DFT results

1. CaMgTeSO8 (P3m1): DFT-PBEsol (remark: doubtful: the cell and its end members may not have kept one structure) energy of mixing from CaMgS2O8 and CaMgTe2O8 in the P-3m1 structure 52.84 meV/atom